Calculated properties

Task: estimate the r2SCAN result for the O-C pair (O_{i}–C_{Al}) in alpha-alumina (space group R-3c) (charge +2, C1 symmetry, local vibrational mode: the 2nd highest of 5) (remark: its lab check passed, but had no case like this).
Answer: harmonic wavenumber 1101 cm-1, harmonic wavenumber (¹³C in place of ¹²C at the defect's C) 1071 cm-1, harmonic wavenumber (¹⁸O in place of ¹⁶O at the defect's O) 1099 cm-1 and harmonic wavenumber (¹⁸O in place of ¹⁶O at an O 1.37 Å from the defect's C) 1094 cm-1

Task: estimate the PBEsol result for the band of the rock of CH3 bonded to Si (mixed with the antisymmetric Si-C stretch of CH3 bonded to Si; the 3rd highest in wavenumber of 3 such; 2 modes per cell) at the reacting site after the step SiMe3(NMe2) → SiMe3* + NMe2* on clean Si(100)-p(2×2) with buckled dimers (1.2 nm² surface cell) (remark: the product may have lower forms).
Answer: harmonic wavenumber (intensity-weighted mean) 674 cm-1

Q: What does ωB97X-D3(BJ) give for gaseous H2O⁺ (doublet, cation of: water)?
A: The harmonic wavenumber (mode 1 of 3 in ascending order) is 1442 cm-1, the harmonic wavenumber (mode 2 of 3 in ascending order) is 3373 cm-1 and the harmonic wavenumber (mode 3 of 3 in ascending order) is 3417 cm-1.

Q: What does RPBE at r2SCAN's lattice give for the Lu-C pair (Lu_{Hf}–C_{O}) in m-hafnium oxide (charge +2, at a 3-fold site of O, C1 symmetry, local vibrational mode: the highest of 2, mainly a stretch of O-C) (remark: its lab check passed, but had no case like this)?
A: The harmonic wavenumber is 1055 cm-1.

Q: What does PBEsol give for the band of the O-H stretch of hydrogen-bonded OH bonded to Si (the highest in wavenumber of 3 such; one mode per cell) at the reacting site after the step O-H* + Si(nPr)(OMe)3 → O-Si(nPr)(OMe)2* + MeOH on Q³ α-cristobalite SiO2(101) surface (4.9 SiOH nm⁻²) (1.6 nm² surface cell) (remark: such values missed their lab check in r2SCAN+rVV10; the product may have lower forms)?
A: The harmonic wavenumber is 3378 cm-1.

Q: What does RPBE at r2SCAN's lattice give for a H interstitial (H_{i}) in hafnium silicate (space group I4_1/amd) (charge +1, C1 symmetry, local vibrational mode: the highest of 4, mainly a stretch of O-H) (remark: rough, as the stretch pulls hard on its neighbours)?
A: The harmonic wavenumber is 3003 cm-1.

Task: estimate the r2SCAN+rVV10 result for a gain peak (mostly the antisymmetric C-H stretch of CH3 bonded to C) in the infrared difference spectrum (after less before, reacting groups only, field normal to the surface, 20 cm-1 line width) of the step Hf(NEtMe)4 → Hf(NEtMe)3* + NEtMe* on β-Si3N4(0001) with no adsorbed species (1.5 nm² surface cell) (remark: such values missed their lab check in r2SCAN+rVV10; the product may have lower forms).
Answer: harmonic wavenumber 3095 cm-1

Task: estimate the RPBE at r2SCAN's lattice result for the O-F pair (O_{i}–F_{i}) in zinc-blende SiGe (space group F-43m) (an ordered alloy, charge -1, Cs symmetry, local vibrational mode: the 2nd highest of 7 found about its light atoms) (remark: the defect has a further local mode, which wasn't calculated).
Answer: harmonic wavenumber (64-site cell, one k-point) 520 cm-1